crystal; space group; case; functional; remark; ΔE_f [eV per atom]
In2GaAl2N5; I-4m2; -; PET-OMat-S+D3(BJ) (machine-learned potential); -; -0.70
Sn₇S₃SeTe₃; R3m, no. 160; -; r2SCAN meta-GGA; -; -0.33
Co₄Pd; R3̄m, no. 166; spin-polarized, FM; optB88-vdW; -; 0.09
CN₂OSe₂; P2₁2₁2₁, no. 19; -; DFT-LDA; doubtful: it includes the strain energy of another functional's geometry; 0.40